First-principles data

orthorhombic Pt₂ZrMg₃ (Pmc2₁), point defect V(Mg)× (next to 8 Mg, 5 Pt and 2 Zr), 24-atom cell, from the pure elements by r²SCAN+D3(BJ)-ATM => formation energy 2.16 eV